Formula; Symmetry; Case; Theory; Remark; Result
PtAl2 (platinum dialuminide); Fm-3m, no. 225; freestanding 1.25-nm-thick (110)-oriented thin film, at 300 K, for charge transport in the [001] direction in a slab of 6 atomic planes; PBEsol + non-self-consistent spin-orbit coupling on rescaled r²SCAN geometries; not checked against measurements; "G_ball/W 10.7 G₀/nm; ballistic electrical conductance divided by cross-section area 0.661 ×10¹⁵ S/m²; ballistic conductance per unit area normalised by its bulk value 0.761; electrical conductivity normalized to the bulk value for the same constant relaxation time 0.481"
rutile germanium(IV) oxide; -; pair made of Ga replacing Ge and Ga replacing Ge (GaGe–GaGe), charge 0, spin 1, about Cs symmetry, nucleus: Ge with 6 O at 1.82 to 1.93 Å, 1.93 Å from the atom with the most spin; r²SCAN on HSE06 geometries; -; "nuclear quadrupole coupling constant C_Q of ⁷³Ge 17.4 MHz; local spin population from Voronoi analysis -0.009 electrons"
alpha-Al2O3; R-3c; Ge on Al's site next to La on Al's site, charge 0, spin 1/2, about C1 symmetry, nucleus: O with 3 Al at 1.82 to 1.97 Å and 1 Ge at 1.96 Å, 1.96 Å from the atom with the most spin; HSE06; this charge is never the stable one; "¹⁷O principal hyperfine coupling constant (smallest in magnitude) -94.9 MHz; principal component of A(¹⁷O) with the second-largest magnitude -95.2 MHz; principal component of A(¹⁷O) with the largest absolute value -152 MHz; core spin-polarisation contribution to A_iso(¹⁷O) 14.0 MHz"
amorphous phase of In-Ga-Zn-O with 2:3:1 cation stoichiometry; -; "O atom (bonded to 1 In and 2 Ga; 2.98 Å from the defect) at an O vacancy (charge +2; the missing O was bonded to 1 In and 2 Ga; nearest metals Ga at 1.9 Å, Ga at 2.3 Å, In at 2.5 Å, In at 3.0 Å and Ga at 3.2 Å)"; LAK on r²SCAN geometries; "such values missed their lab check; a learned potential made the glass"; ¹⁷O C_Q 5.39 MHz
CH3CH2CH3 adsorbed on Al/Cu-terminated θ-CuAl2(101); -; -; rev-vdW-DF2; this method missed its lab check on binding energies; "adsorption free energy in the harmonic approximation at 200 °C and 10 Pa 0.78 eV; adsorption free energy in the harmonic approximation at 300 °C and 10 Pa 0.99 eV; adsorption free energy in the harmonic approximation at 400 °C and 10 Pa 1.19 eV"
AuAl2 (gold dialuminide); Fm-3m, no. 225; In in solid solution, element-rich limits at μ_i = μ_i(pure element) or where a vacancy formation energy reaches zero, other compounds neglected; PBEsol on r²SCAN geometries; the same calculation in r2SCAN missed its lab check; "activation energy for Al-vacancy-mediated diffusion at equilibrium under Au-rich conditions, referenced to the most stable site 2.02 eV; activation energy for Al-vacancy-mediated diffusion at equilibrium under Al-rich conditions, referenced to the most stable site 2.70 eV"
reaction SiH3CH3* → SiH2CH3* + H* on Si-terminated IrSi(011) (axes b < a < c) precovered with 2.5 CH2CHCH2 per nm²; -; 1.57 nm² surface supercell; r²SCAN+rVV10//rev-vdW-DF2; "the same calculation in rev-vdW-DF2 missed its lab check on clean surfaces' barriers; the clean surface's value is doubtful"; ΔΔE_TS (covered − clean, each vs. gas phase) 0.32 eV
N2O adsorbed on Mo(110) precovered with 1.7 C6H6 per nm²; -; 1.75 nm² cell; optB88-vdW//rev-vdW-DF2; "the same calculation in rev-vdW-DF2 missed its lab check on clean surfaces; an adsorbed state may be short-lived; it may split as it lands"; surface binding energy of the adsorbate, E_b (negative if bound) -3.04 eV
bare Ru(0001); -; "F atom (bonded to Ti, and to Ru of the surface; F-Ti 1.91 Å, F-surface Ru 2.13 Å) of intact adsorbed TiF4, coverage 0.99 per nm²"; PBEsol ΔSCF on r²SCAN+rVV10 geometries; its lab check passed, but had no case like this; F 1s binding energy (referenced to the Fermi level, calibrated to one measured line) 684.15 eV
the aqueous conversion of [Zn(C6H12NO4)(H2O)2]⁺ (distorted octahedral, singlet, ligand bound by 2 alcohol OH, 1 amine N and 1 carboxyl O, protonated at coordinated alcohol O ×2) to [Zn(C6H12NO4)(H2O)]⁺ (trigonal bipyramidal, singlet, ligand bound by 2 alcohol OH, 1 amine N and 1 carboxyl O, protonated at coordinated alcohol O ×2); -; "balanced by liquid water; ligand, in any protonation state: bicinate"; ωB97M-V/SMD//B3LYP-D4 with no outer waters; not checked against measurements; standard free energy change ΔG° at 25 °C 14.4 kJ mol⁻¹
slab of Pca2_1 ZrO2(111) in contact on both sides with the (111) surface of short-circuited chromium electrodes; -; t = 6 cation planes, Cr (bcc) strained to film, abrupt, single-domain, P relative to Fm-3m fluorite; PBEsol on r²SCAN+rVV10 geometries; "not checked against measurements; the electrode is strained by up to 6.5%; an electrode reconstructed; sensitive to spin"; out-of-plane electric field in the film (negative when opposite to the polarization) 2.2 MV/cm
Ge(110) surface with each topmost Ge atom bonded to one H atom; -; etch step (*Ge)(*GeH)2Ge(NH2) + HCl(g) → (*Ge)(*GeH)GeCl(NH2) + *GeH2 (HCl breaking the Ge-Ge chain bond), 1.36 nm² supercell; transition-state theory on HSE06-D3(BJ)//r²SCAN+rVV10; "r2SCAN+rVV10 missed its lab check on barriers; a higher saddle may lie on the way"; "log10 reaction rate (s⁻¹ per free site, from gas, 1 Torr, 25 °C) -21.6; log10 reaction rate (s⁻¹ per free site, from gas, 1 Torr, 250 °C) -11.1; log10 reaction rate (s⁻¹ per free site, from gas, 1 Torr, 600 °C) -5.5"
amorphous indium gallium oxide with an atomic In:Ga ratio of 1:5; -; O atom (bonded to 1 In and 2 Ga at 1.86 to 2.07 Å), defect-free, melt-quenched sample 8; HSE06 on r²SCAN geometries; "such values missed their lab check; a learned potential made the glass"; ¹⁷O C_Q 5.18 MHz
m-zirconium(IV) oxide; -; pair made of Y replacing Zr and Y replacing Zr (YZr–YZr), lowest-energy structure taken separately for each charge; HSE06; "the pair may not be bound; not checked against measurements"; "relaxation volume in charge state -2 with the Fermi level at the valence band maximum 13.4 Å3; relaxation volume for q = -2, E_F at the CBM 14.6 Å3; gradient of formation energy against tensile biaxial strain, (001) plane, charge -2, p-type limit (E_F at VBM) -303 meV/%; strain derivative of the defect formation energy under uniaxial tension along [100], charge state -2, Fermi level at the VBM -143 meV/%"
Si0.5Ge0.5(100), with OH on each dimer's Si and H on its Ge, on alternate sides of the row; -; etch step (*GeH)(*Si)2Si(OH) + HBr(g) → (*GeH)(*Si)2SiBr + H2O(g) (HBr replacing OH), at the Si that starts bonded to O at 1.66, Si at 2.35, Si at 2.36 and Ge at 2.47 Å, whose 1.66 Å bond breaks, 1.22 nm² cell; r²SCAN+rVV10; "not checked against measurements; one random arrangement of the alloy"; "adsorption energy ΔE_ads of the unreacted species (more negative = more strongly bound) -0.46 eV; overall reaction energy (isolated reactants to isolated products) -0.31 eV; ΔE_rxn from isolated reactants to adsorbed products (before desorption) -0.71 eV; E_des of the gaseous product 0.41 eV"
Ga-doped antipolar orthorhombic Pbca ZrO2 with 6.25% Ga on the cation sites and 1.56% charge-compensating O vacancies on the O sites; -; Zr30Ga2O63 SQS supercell, one configuration, matched to the polar phase's (111) plane at -2% biaxial strain, own lowest-energy orientation; r²SCAN+rVV10; -; "V per cation 32.76 Å3; average in-plane normal stress, (σ_1 + σ_2)/2, tension positive -7.3 GPa"